Simulation summary

[PBEsol (partly with r2SCAN force constants) + T-matrix] wurtzite GaN (P63mc), Si on N's site, charge -1 (remark: not checked against measurements; the defect's scattering is probably a little low; a charged defect's resonance can depend on the cell's size; the change in the bonds probably reaches beyond the atoms calculated): lowest frequency of resonant phonon scattering, identified from phase shifts, sharp or broad = 3.7 THz
[PBEsol (partly with r2SCAN force constants) + T-matrix] cubic C (Fd3̄m, cubic), substitutional cobalt dopant, net charge: -2, number of unpaired electrons: 3 (remark: not checked against measurements; leaves out scattering by the defect's spin or reorientation; from a small supercell, whose images affect the defect strongly): lowest frequency of resonant phonon scattering, identified from phase shifts, sharp or broad = 7.9 THz
[r2SCAN + T-matrix] rutile GeO₂ (P4₂/mnm, tetragonal), phosphorus-for-germanium substitution, q = +1 (remark: not checked against measurements; the defect's scattering is probably a little low; a charged defect's resonance can depend on the cell's size): lowest frequency of resonant phonon scattering, identified from phase shifts, sharp or broad = 6.2 THz
[r2SCAN + T-matrix] MgO, barium-for-magnesium substitution, zero net charge (remark: not checked against measurements): lowest frequency of resonant phonon scattering, identified from phase shifts, sharp or broad = 3.2 THz
[r2SCAN + T-matrix] InP, beryllium-for-indium substitution, q = -1 (remark: not checked against measurements; the defect's scattering is probably a little low; a charged defect's resonance can depend on the cell's size): lowest frequency of resonant phonon scattering, identified from phase shifts, sharp or broad = 3.2 THz
[HSE06 (partly with r2SCAN force constants) + T-matrix] beta-Ga₂O₃ (C2/m, monoclinic), cadmium-for-gallium substitution, Ga_oct site, defect charge -1 (remark: not checked against measurements; the defect's scattering is probably a little low; a charged defect's resonance can depend on the cell's size): lowest frequency of resonant phonon scattering, identified from phase shifts, sharp or broad = 2.6 THz
[PBEsol (partly with r2SCAN force constants) + T-matrix] 3C-SiC (F4̄3m, cubic), tantalum-for-carbon substitution, net charge +3, off-centre Ta in the optimised geometry, akin to an interstitial with an adjacent vacancy (remark: not checked against measurements; the defect's scattering is probably a little low; a charged defect's resonance can depend on the cell's size): lowest frequency of resonant phonon scattering, identified from phase shifts, sharp or broad = 3.3 THz
[PBEsol (partly with r2SCAN force constants) + T-matrix] AlAs, fluorine interstitial defect, q = -1 (remark: not checked against measurements; the defect's scattering is probably a little low; a charged defect's resonance can depend on the cell's size): lowest frequency of resonant phonon scattering, identified from phase shifts, sharp or broad = 1.8 THz
[PBEsol (partly with r2SCAN force constants) + T-matrix] AlN, boron-for-nitrogen substitution, q = -2 (remark: not checked against measurements; the defect's scattering is probably a little low; a charged defect's resonance can depend on the cell's size; the change in the bonds probably reaches beyond the atoms calculated): lowest frequency of resonant phonon scattering, identified from phase shifts, sharp or broad = 3.3 THz
[HSE06 (partly with r2SCAN force constants) + T-matrix] rhombohedral ZnInGaO₄ (R3m, rhombohedral), strontium-for-indium substitution, ordered model, q = -1 (remark: not checked against measurements; the defect's scattering is probably a little low; a charged defect's resonance can depend on the cell's size; the real, disordered material conducts heat much less well): lowest frequency of resonant phonon scattering, identified from phase shifts, sharp or broad = 2.1 THz
[r2SCAN + T-matrix] cubic BAs, zinc interstitial defect, q = +2 (remark: not checked against measurements): lowest frequency of resonant phonon scattering, identified from phase shifts, sharp or broad = 3.9 THz
[PBEsol (partly with r2SCAN force constants) + T-matrix] tetragonal rutile SnO₂, gold-for-tin substitution, q = +1 (remark: not checked against measurements; the defect's scattering is probably a little low; a charged defect's resonance can depend on the cell's size): lowest frequency of resonant phonon scattering, identified from phase shifts, sharp or broad = 3.9 THz